Computed values

HSE06 run on alpha-alumina (R-3c, #167), Cu replacing Al (remark: less sure for a partly filled d or f shell; the host's gap may be too narrow; this method missed its lab check) finished: E(0/1+) - E_VBM = 0.34 eV, E_CBM - E(0/1+) = 7.77 eV, E(1−/0) - E_VBM = 2.58 eV, E_CBM - E(1−/0) = 5.53 eV, E(2−/1−) - E_VBM = 5.11 eV, E_CBM - E(2−/1−) = 3.00 eV
transition-state theory on HSE06-D3(BJ)//r2SCAN+rVV10 with a ωB97M-V cluster correction run on α-cristobalite SiO2(101) with a single-silanol surface concentration of 4.9 × 10¹⁴ cm⁻², reaction O-H* + SiHCl3 → O-SiCl3* + H2 (first ligand exchange), simulation cell of area 1.63 nm² (remark: r2SCAN+rVV10 missed its lab check on barriers) finished: log_10 r for barrier crossing from the gas phase (r in s⁻¹ per unoccupied site, p = 1 Torr, T = 100 °C) = -13.6, log_10 r for barrier crossing from the gas phase (r in s⁻¹ per unoccupied site, p = 1 Torr, T = 200 °C) = -10.6, log_10 r for barrier crossing from the gas phase (r in s⁻¹ per unoccupied site, p = 1 Torr, T = 300 °C) = -8.6, log_10 r for barrier crossing from the gas phase (r in s⁻¹ per unoccupied site, p = 1 Torr, T = 400 °C) = -7.2, common logarithm of the rate coefficient in s⁻¹ for reaction from the adsorbed state at T = 100 °C = -8.5, common logarithm of the rate coefficient in s⁻¹ for reaction from the adsorbed state at T = 200 °C = -4.3
PBEsol run on Rh_3 cluster on the clean GaAs(110) surface, lowest-energy structure found, surface reactions included (remark: the same calculation in r2SCAN+rVV10 missed its lab check; an atom lies within the surface; it reacts with the surface, and a lower structure may well be missing; the program warned about an electronic state) finished: average adatom–adatom binding energy per atom of the cluster, isolated-adatom reference (positive = attractive) = 0.55 eV, energy per metal atom referenced to the bulk phase of the metal = 0.59 eV, per-atom atomisation energy of the adsorbed cluster into gas-phase atoms, leaving the clean slab = 6.09 eV
ωB97M-V/SMD//B3LYP-D4 run on the aqueous cleavage of the W-O bond of WO2(OH)-OWO2OH (a cluster model of WO3) by H2O2 (keeping its O-O bond), 3 further explicit waters, etchant at 1 mol/L, a path on which the metal first binds the new group (remark: this method missed its lab check; includes the metal's uptake of water; the metal may hold too few waters; forms with a further bridge, which can be much lower, were left out) finished: electronic energy of the reactant complex relative to the isolated reactants = -106.5 kJ/mol, TS1 electronic energy relative to the free reactants (W-O bond forms) = -71.1 kJ/mol, ΔE_elec of Int1 (incoming non-aqua ligand coordinated to the metal, bond not yet cleaved) relative to infinitely separated reactants = -98.5 kJ/mol, second-step (H transfer) transition-state electronic energy relative to the reactants at infinite separation = -42.8 kJ/mol, electronic energy of the second intermediate (bond intact, new non-water ligand on the metal) relative to separated reactants = -62.0 kJ/mol, electronic energy of the third transition state (W–O bond breaking) with respect to the separated reactants = -32.4 kJ/mol
ωB97M-V without VV10//ωB97X-D3(BJ) run on gaseous MnI(CO)5, name: pentacarbonyliodomanganese (remark: not checked against measurements) finished: average static electronic dipole polarizability = 20.2 Å³
DD-RSH-CAM + a hydrogenic model with r2SCAN's band mass run on wurtzite indium nitride, P interstitial defect (remark: an unsure finite-size correction; a lower state may be missing; the guest may have taken a host atom's site; this method missed its lab check) finished: E(4+/5+) - E_VBM = 0.55 eV, E_CBM - E(4+/5+) = 0.13 eV
r2SCAN+rVV10 run on adsorbate-free Si(001)-(2×1) with one Sn atom immediately below the reaction site, reaction AsH3(g) → AsH2* + H* (dissociative adsorption) at the two atoms of one dimer (bare Si and bare Si), surface supercell of 2.36 nm² finished: formed As-Si bond length in the final state (FS) = 2.38 Å, formed H-Si bond length in the final state (FS) = 1.49 Å
r2SCAN+rVV10 run on adsorbate-free Rh (111) facet, F atom (bonded to S; one of 2 alike) of intact adsorbed SF4, surface coverage 1.01 nm⁻² finished: length of the F–S bond = 1.62 Å, height h above the top non-H atom of the adsorbate-free slab = 3.2 Å
PBEsol run on wurtzite Al0.75Sc0.25N with hafnium substituted on 6.25% of cation sites and a compensating cation-vacancy concentration of 2.08% of cation sites, (0001) epitaxial film, -2% biaxial strain, alloy modeled by one Al32Sc12Hf3N48 SQS (remark: the same calculation in r2SCAN+rVV10 missed its lab check) finished: ε_∞,⊥ = 5.41, out-of-plane optical dielectric constant (parallel to c) = 5.75
PBE0-D3(BJ) on r2SCAN+rVV10 geometries run on organosilicate glass (SiCOH) with CH2 as a quarter of its bridges (modelled as Si32C16O48H32), reaction Si-O + HCl → Si-Cl + H-O of one molecule with one Si-O bond, at one 1.63 Å bond picked for a low product, with the attacked Si bonded to 3 O and 1 C, and the leaving O to 2 Si at an angle of 148° to the bond (remark: the same calculation in r2SCAN+rVV10 missed its lab check on reaction energies; the glass is a bond-switching model) finished: E(product) − E(empty glass) − E(free molecule) = 0.00 eV
r2SCAN + SOC + Boltzmann transport with a constant mean free path run on Rh2YSi2 (I4/mmm, #139), r2SCAN-relaxed structure (remark: not checked against measurements) finished: transverse orbital magnetoresistance Δρ/ρ at Bλ = 100 T nm (averaged over three axes) = 0.84 %, transverse orbital magnetoresistance Δρ/ρ at Bλ = 1000 T nm (averaged over three axes) = 21 %, three-axis-averaged longitudinal orbital magnetoresistance at Bλ = 100 T·nm = 0.40 %, three-axis-averaged longitudinal orbital magnetoresistance at Bλ = 1000 T·nm = 12 %
scalar-relativistic PBE0 run on free pair of neutral molybdenum and lutetium atoms, lowest state found, referenced to the free atoms (remark: not checked against measurements) finished: pair potential V(r) at r = 0.8 Å = 584.4 eV, pair potential V(r) at r = 0.9 Å = 347.4 eV, pair potential V(r) at r = 1 Å = 208.4 eV, pair potential V(r) at r = 1.1 Å = 126.8 eV, pair potential V(r) at r = 1.2 Å = 78.10 eV, pair potential V(r) at r = 1.3 Å = 48.29 eV
rev-vdW-DF2 run on the reaction SiBrI* → SiBr* + I* on Si-terminated TiSi(210) (axes b < c < a) finished: transition-state Si–I bond length for the bond being broken = 3.37 Å, ν_imag of the transition state (magnitude, slab frozen) = 85 cm^-1, Q_ads^TS (Bader, net) = -0.74 e, zero-point energy contribution to the forward activation barrier = -0.01 eV
rev-vdW-DF2 run on a 4-atom Au cluster on bare Ge(100), with buckled dimers (p(2×2)), lowest form found, unreacted with the surface (remark: the same calculation in r2SCAN+rVV10 missed its lab check; may include a change of the surface itself; rests on an intact structure that is metastable against reacting with the surface; the flat form isn't level) finished: average adatom–adatom binding energy per atom of the cluster, isolated-adatom reference (positive = attractive) = 0.25 eV
r2SCAN ΔSCF on r2SCAN+rVV10 geometries run on adsorbate-free Cu (111) facet, C atom (bonded to 3 H and C) of intact adsorbed BuNH2, surface coverage 1.14 nm⁻² (remark: not checked against measurements) finished: initial-state part of the C 1s shift (relative to C bonded to 3 H and C in gaseous BuNH2, after adding the adsorbate-free surface's work function) = 1.00 eV
PBEsol ΔSCF on r2SCAN geometries run on rutile tin dioxide, F replacing O next to Al replacing Sn, charge 0, atom: F with 2 Sn at 2.17 Å, 1 Al at 2.25 Å and 5 O at 2.62 to 2.80 Å, part of the defect (remark: such values missed their lab check, which had only other elements) finished: F 1s BE shift referenced to the fluorine-on-oxygen defect with charge +1 = -0.79 eV
B2GP-PLYP-D3(BJ)//ωB97X-D3(BJ) run on the gas-phase dissociation V(NH2)4 → V(NH2)3 + NH2 (remark: not checked against measurements) finished: energy required to break the bond at T = 0 K = 3.44 eV
PBEsol run on hcp Ru Σ7 (21-30)[0001] symmetrical tilt grain boundary with Sc impurity, solute coverage of one atom per 0.61 nm² (remark: only its sign in r2SCAN was checked against measurements; the host has moments that may be an artifact) finished: ΔW_sep per solute atom (Rice-Wang), as-cleaved solute site, negative for embrittlement = -0.05 eV
ωB97M-V/SMD//B3LYP-D4 with 12 explicit outer waters run on aqueous equilibrium [CdCl3(H2O)3]⁻ + Cl⁻ ⇌ [CdCl4]²⁻ + 3 H2O (remark: this method missed its lab check; the method's mean absolute error on like measurements is 1.8 log units) finished: common logarithm of the equilibrium binding constant at 25 °C = -1.9, standard Gibbs free energy change for the reaction at 25 °C = 10.7 kJ/mol
transition-state theory on rev-vdW-DF2//r2SCAN+rVV10 run on H-terminated Si(110) (one H per top-layer Si atom), BCl3 adsorbed, 10 Pa gas pressure, 1.25 nm² cell (remark: not checked against measurements) finished: log10(θ) at adsorption-desorption equilibrium for the intact molecule, 250 °C, reactions ignored = -9.3
LAK on r2SCAN geometries run on low-density a-InGaZnO4 (ρ = 4.75 g/cm³), 96 O atoms, sample 5, generated by quenching, no defect introduced (remark: such values missed their lab check; a learned potential made the glass) finished: mean absolute ¹⁷O quadrupolar coupling constant C_Q over all sites = 3.67 MHz, ¹⁷O QCC C_Q (mean magnitude over the 66 oxygen atoms coordinated to 3 metal centers) = 4.31 MHz, ¹⁷O QCC C_Q (mean magnitude over the 30 oxygen atoms coordinated to 4 metal centers) = 2.27 MHz
LAK + a wind-force scattering model run on Al3Ni5 (Cmmm, #65), jump of one matrix aluminum atom into an adjacent vacant aluminum site, migration between symmetry-equivalent Al sites at Wyckoff position 4j, jump length 3.28 Å, vector (0, -0.44, 0) in lattice coordinates, a < b setting (remark: the same calculation in r2SCAN missed its lab check; its sign is often wrong in transition metals) finished: electromigration wind-force coefficient K, Z*_wind × ρ, with j parallel to the jump vector (negative = force in the direction of electron flow) = 130 uOhm cm
r2SCAN-D4/SMD//B3LYP-D4 run on aqueous cleavage of the Si-Si bond of SiF-Si at a corner of a ten-atom cage cut from silicon and capped with H, as on a (111) face (a cluster model of silicon) by HF, 3 added explicit waters, c(etchant) = 1 mol/L, along the associative path (remark: this method missed its lab check; no saddle was found, so a constrained structure stands in for it) finished: Gibbs energy change from the separated reactants to transition state 2 (Si–Si bond scission) at 25 °C = 95.7 kJ/mol
rev-vdW-DF2 run on cyclo[C(CCH)CCHCHCH] adsorbed on Ir(211) (remark: this method missed its lab check) finished: ΔE_form (ref. CH4(g) and H2(g)) = 6.28 eV